Simulation summary

We ran r2SCAN on Ga$_3$In$_4$P$_3$As$_4$ in #160 (uniaxial strain ε = +3% along [0001]) and found that its energy relative to the unstrained cell is 8.330 meV/atom and its uniaxial stress, positive in tension is 3.574 GPa.